First-principles data

[DFT (r2SCAN)] Cr4GaSe8 [F-43m], cell parameters taken from Mo4GaSe8: net magnetization = 0.8 μ_B/atom
[vdW-DF-cx] MnAu2 [I4/mmm]: net magnetization = 1.3 μ_B/atom [lab value: saturation moment per atom 1.13 μB (tetragonal, in a saturating field, field-induced ferromagnetic state, fields up to 300 kOe, pulsed-field magnetization)]
[DFT (PBE)] AuNi2 [I4/mmm]: net magnetization = 0.3 μ_B/atom
[DFT (r2SCAN)] Fe4CoPd2Ni [R3m]: net magnetization = 1.9 μ_B/atom
[DFT (PBE)] BaSrMn2O6 [P-6m2], +2.4% uniaxial strain along [1-100], other dimensions held (remark: not the ground state): net magnetization = 0.6 μ_B/atom
[DFT (PBEsol)] LaFeAl2O6 [P4/mmm]: net magnetization = 0.5 μ_B/atom
[DFT-LDA] MnFe2Al [I4/mmm], under an applied pressure of 6 GPa: net magnetization = 0.0 μ_B/atom [lab value: MnFe2Al (L2_1, Fm-3m) at ambient pressure: saturation moment per atom 0.395 μB]
[PBE+rVV10L] HfCrTiN3 [Imm2]: net magnetization = 0.3 μ_B/atom
[DFT (PBEsol)] FeCo2 [C2/m], -1.5% strain applied along the [001] axis: net magnetization = 1.9 μ_B/atom
[DFT (PBE)] MnRhNiSi [F-43m]: net magnetization = 1.0 μ_B/atom
[DFT (PBEsol)] Fe3Pt2Pd3Ag4 [P2/m] (remark: not the ground state): net magnetization = 1.0 μ_B/atom
[DFT (PBE)] FeIr2Sn3 [Cmmm], cell parameters taken from FeCo2Sn3: net magnetization = 0.3 μ_B/atom
[DFT (PBEsol)] La2CoSnO6 [Fm-3m]: net magnetization = 0.3 μ_B/atom
[DFT (PBEsol)] NdLa [R-3m], -1.5% biaxial strain in the (0001) plane: net magnetization = 2.0 μ_B/atom
[HSEsol] CdI2-type VCl2 [P-3m1] (remark: not the ground state): net magnetization = 1.0 μ_B/atom
[DFT-LDA] Ti3Co3Ge2Si [P-62m]: net magnetization = 0.0 μ_B/atom
[LDA (VWN)] V3S4Se2 [P-3m1], +1.5% strain applied along the [11-20] axis (remark: doubtful): net magnetization = 0.0 μ_B/atom
[DFT (r2SCAN)] Zn2NiO3 [P-3m1]: net magnetization = 0.0 μ_B/atom
[DFT (PBE)] Nb6Ni6C [Fd-3m]: net magnetization = 0.0 μ_B/atom
[DFT (PBEsol)] RbVCl3 [P63/mmc] (remark: doubtful: the run may have ended in a false, metastable or unconverged electronic or spin state): net magnetization = 0.5 μ_B/atom
[DFT (PBE)] LaFe3Sn2 [P6/mmm], (0001) biaxial strain, ε = -0.8%: net magnetization = 1.0 μ_B/atom
[DFT (PBEsol)] TiTaRuCo [P4mm]: net magnetization = 0.3 μ_B/atom
[DFT (r2SCAN)] La4TiCr2O12 [R-3]: net magnetization = 0.0 μ_B/atom
[DFT (PBEsol)] AgCrS2 [R-3m], cell parameters taken from AuCrS2: net magnetization = 0.0 μ_B/atom